formula	space group	method	calculated gap between occupied and unoccupied bands at the sampled k-points (may overestimate the band gap, reported as 0 below 0.1 eV) [eV]
K2NaMn2O4	Fddd	r²SCAN	0.00